Computed values

PuMn₃Cs₂F₁₂ in C2/m, monoclinic was studied in r²SCAN+U, where its magnitude of the spin contribution to the manganese magnetic moment in the presence of SOC equals 4.03 μ_B, its magnitude of the spin contribution to the plutonium magnetic moment in the presence of SOC equals 3.97 μ_B and its spin contribution to the total magnetic moment with SOC equals 18.85 μB per formula unit.
Within DFT (r2SCAN), Pt₂RhCo in P4mm, tetragonal is found to have a magnitude of the spin contribution to the cobalt magnetic moment in the presence of SOC of 2.27 μ_B, a magnitude of the spin contribution to the rhodium magnetic moment in the presence of SOC of 0.96 μ_B and a spin contribution to the total magnetic moment with SOC of 3.71 μB per formula unit.
Within r²SCAN+U+rVV10, CsFeSbCl6 in C2 is found to have a magnitude of the spin contribution to the iron magnetic moment in the presence of SOC of 3.62 μ_B and a spin contribution to the total magnetic moment with SOC of 4.00 μB per formula unit.
TiZr₂Te₄ in C2/m, monoclinic was studied in r²SCAN+rVV10, where its magnitude of the spin contribution to the titanium magnetic moment in the presence of SOC equals 1.14 μ_B.
ZrU₃Rb₃S₈ in R3̄m, rhombohedral was studied in r²SCAN+rVV10, where its magnitude of the spin contribution to the uranium magnetic moment in the presence of SOC equals 2.26 μ_B, its magnitude of the spin contribution to the zirconium magnetic moment in the presence of SOC equals 0.26 μ_B and its spin contribution to the total magnetic moment with SOC equals 8.64 μB per formula unit.
NpInTl₂I₆ in R3, rhombohedral was studied in r²SCAN+rVV10, where its magnitude of the spin contribution to the neptunium magnetic moment in the presence of SOC equals 3.71 μ_B and its spin contribution to the total magnetic moment with SOC equals 3.88 μB per formula unit.
Within r²SCAN+rVV10, InCeRa₃S₆ in R3̄c, rhombohedral is found to have a magnitude of the spin contribution to the cerium magnetic moment in the presence of SOC of 0.98 μ_B.
OsCuKBr₆ in P312, trigonal was studied in r²SCAN+rVV10, where its magnitude of the spin contribution to the copper magnetic moment in the presence of SOC equals 0.31 μ_B, its magnitude of the spin contribution to the osmium magnetic moment in the presence of SOC equals 0.85 μ_B and its spin contribution to the total magnetic moment with SOC equals 1.85 μB per formula unit.
Within r²SCAN+U, FeBi₂Ba₃O₉ in P3̄m1, trigonal is found to have a magnitude of the spin contribution to the iron magnetic moment in the presence of SOC of 3.90 μ_B.
CuAgOTe in P4/nmm, tetragonal was studied in DFT (r2SCAN), where its magnitude of the spin contribution to the copper magnetic moment in the presence of SOC equals 0.53 μ_B.
Within r²SCAN+rVV10, CeLi₅Te₄ in Immm, orthorhombic is found to have a magnitude of the spin contribution to the cerium magnetic moment in the presence of SOC of 1.03 μ_B.
Within DFT (r2SCAN), ZrCoAu in Cmcm is found to have a magnitude of the spin contribution to the cobalt magnetic moment in the presence of SOC of 1.30 μ_B.
Within r²SCAN+U, Ta₂CrO₆ in P1̄, triclinic is found to have a magnitude of the spin contribution to the chromium magnetic moment in the presence of SOC of 3.04 μ_B.
Within r²SCAN+U, NpYPb₂O₆ in P2₁/c, monoclinic is found to have a magnitude of the spin contribution to the neptunium magnetic moment in the presence of SOC of 1.65 μ_B.
ZnPt₃Fe in C2/c, monoclinic was studied in DFT (r2SCAN), where its magnitude of the spin contribution to the iron magnetic moment in the presence of SOC equals 3.38 μ_B, its magnitude of the spin contribution to the platinum magnetic moment in the presence of SOC equals 0.22 μ_B and its spin contribution to the total magnetic moment with SOC equals 3.90 μB per formula unit.
Within DFT (r2SCAN), Pt₅Rh₄ in I4/mmm, tetragonal is found to have a magnitude of the spin contribution to the rhodium magnetic moment in the presence of SOC of 0.83 μ_B, a magnitude of the spin contribution to the platinum magnetic moment in the presence of SOC of 0.34 μ_B and a spin contribution to the total magnetic moment with SOC of 4.86 μB per formula unit.
Within r²SCAN+rVV10, CsRb2OsCl8 in P2/m is found to have a magnitude of the spin contribution to the osmium magnetic moment in the presence of SOC of 1.52 μ_B.
Ag3ReI2Cl6 in C2/m was studied in r²SCAN+rVV10, where its magnitude of the spin contribution to the rhenium magnetic moment in the presence of SOC equals 1.41 μ_B and its spin contribution to the total magnetic moment with SOC equals 1.97 μB per formula unit.
Within DFT (r2SCAN), Ir₆CrV in P6̄m2, hexagonal is found to have a magnitude of the spin contribution to the chromium magnetic moment in the presence of SOC of 1.93 μ_B.
CuBiCsCl₆ in C2, monoclinic was studied in r²SCAN+rVV10, where its magnitude of the spin contribution to the copper magnetic moment in the presence of SOC equals 0.59 μ_B and its spin contribution to the total magnetic moment with SOC equals 1.00 μB per formula unit.
Within r²SCAN+U, PuLaRbBr₆ in P3̄1c, trigonal is found to have a magnitude of the spin contribution to the plutonium magnetic moment in the presence of SOC of 5.35 μ_B and a spin contribution to the total magnetic moment with SOC of 5.86 μB per formula unit.
Sn₂CoMg₆ in P6̄2m, hexagonal was studied in DFT (r2SCAN), where its magnitude of the spin contribution to the cobalt magnetic moment in the presence of SOC equals 1.19 μ_B.
Within DFT (r2SCAN), GaPt₄Ni₃ in I4/mmm, tetragonal is found to have a magnitude of the spin contribution to the platinum magnetic moment in the presence of SOC of 0.23 μ_B and a spin contribution to the total magnetic moment with SOC of 3.27 μB per formula unit.
ordered TiTa₂.₅Nb₂.₅ in C2/m, monoclinic was studied in DFT (r2SCAN), where its magnitude of the spin contribution to the titanium magnetic moment in the presence of SOC equals 0.56 μ_B.